Computed values

Ag3Ga (P-6m2, #187); r2SCAN; average volume per atom: 17 Å³/atom
wurtzite InSb (P6_3mc, #186), -3% biaxial strain in the (0001) plane; HSE06; computed lowest direct bandgap: 0.401 eV; E_strain: 20.68 meV atom⁻¹; half-trace of the in-plane stress tensor (compression negative): -3.197 GPa; vs measured: unstrained InSb (zincblende, F-43m): band gap = 0.17 eV (300 K)
BaSrLa4Zn2O10 (I422); WC; computed lowest direct bandgap: 3.357 eV
Sn2Zr (I4/mcm, #140); vdW-DF2 (remark: without LO-TO splitting); top zone-centre optical mode: 202 cm-1
H4Mg2Pd (I4/mmm, #139); PBEsol; bulk modulus: 78 GPa
Mg2S2Se3Zn3 (R3m, #160); r2SCAN; electron band mass: 0.19 m₀
HgSSe2TeZn3 (Pmm2, #25); Stillinger-Weber (force field); shear modulus (VRH average): 30.09 GPa; Hill-averaged Young's modulus: 79.28 GPa; maximum phonon frequency at Γ (simulation cell): 416.6 cm-1; mixing energy relative to Hg4SSe2Te and Zn4SSe2Te in the Pmm2 structure: 7.941 meV atom⁻¹; Voigt-Reuss-Hill Poisson ratio ν_VRH: 0.317; speed of sound (longitudinal, polycrystalline): 4.337 km/s
MnP-type GeNi, +0.8% biaxial strain in the (010) plane; mBEEF; density of states N(E) averaged over approximately EF ± 0.2 eV: 0.312 states/eV per atom
Ba2OSnSr (P4/mmm, #123); r2SCAN (remark: doubtful: the cell and its end members may not have kept one structure); mixing energy relative to Ba3SnO and Sr3SnO in the Pm-3m structure: 24.02 meV atom⁻¹
Ge2SSe (I4_1/amd, #141); WC; average volume per atom: 20 Å³/atom
In2Si2O7 (C2/m), -2% uniaxial strain along [001]; HSE06+BSE; index of refraction at 589 nm (excitons included): 1.885
CoTa5 (Cmmm, #65); HSEsol; average volume per atom: 17 Å³/atom